DFT results

r2SCAN+D3(BJ) run on WGeAs (C2/m, monoclinic), neutral vacant Ge site, 36-atom cell (remark: doubtful: the moment doesn't fit the electron count, so bands are partly filled on this k-mesh) finished: net μ_spin per cell = 1.184 μ_B, maximum site-projected spin moment = 0.432 μ_B
r²SCAN run on post-perovskite CaSnO3, (110) surface plane, 12.0 Å film finished: E_surf = 1.70 J m-2
r2SCAN+D3(BJ) run on PtSSe (P-3m1, trigonal), ultrathin sheet, 4 layers finished: theoretical bandgap = 0.54 eV
r2SCAN+D3(BJ)+SOC run on AgHg2InS4 (Cm), (010) surface, 10.3 Å film (remark: doubtful: it includes the strain energy of another functional's geometry) finished: E_surf = 0.39 J m-2
PBEsol run on NiCu5 (P-3m1), (10-10) surface, 4.3 Å film finished: net magnetization = 0.00 μB/atom
PBEsol run on Y8Ti (I4/mmm) (remark: without LO-TO splitting) finished: highest optical phonon frequency at Γ = 143 cm-1
HISS run on YZr4N4 (I4/m, tetragonal), (001) surface plane, 6.8 Å film finished: theoretical bandgap = 0.00 eV
SOGGA11 run on CoGa4Al (I4/mcm, tetragonal), neutral vacant Co site, 24-atom cell finished: density of states within about 0.4 eV of the Fermi energy = 0.362 states/eV per atom
LDA run on LaNi2In (Pmma), Pb substituting for In, 1 in 8 finished: density of states within about 0.4 eV of the Fermi energy = 0.683 states/eV per atom
v2-sregTM run on PtPd6Cu (P4/mmm, tetragonal), Zn substituting for Cu, 1 in 4 finished: density of states within about 0.4 eV of the Fermi energy = 1.399 states/eV per atom
LDA run on AgInBi (F-43m, cubic), (110) surface plane, 9.6 Å film finished: electron work function = 4.38 eV
EAM (force field) run on Fe2Co2Pd (I4/mmm), (101) surface, 10.9 Å film finished: E_surf = 1.94 J m-2
PET-MAD-S 1.6+D3(BJ) (machine-learned potential) run on NbPo2H (R3m, rhombohedral) (remark: without LO-TO splitting) finished: highest optical phonon frequency at Γ = 817 cm-1
r²SCAN run on Co5Pt7 (Cm, monoclinic), Ni substituting for Co (site 4 of 5), 1 in 15 finished: lattice constant a = 11.32 Å, b lattice parameter = 3.816 Å, lattice parameter c = 8.501 Å, mean distance between the dopant and its 12 nearest neighbours = 2.617 Å, ΔV/V (per-atom volumes) = -0.320 %
r²SCAN run on BaMgBiF (P4/nmm, tetragonal), (100) surface plane, 9.3 Å film finished: ionization potential (IP) = 3.28 eV
PET-OMAD-S (machine-learned potential) run on Cu3Al (C2/m, monoclinic) (remark: doubtful) finished: cell volume per atom = 11.9 Å^3/atom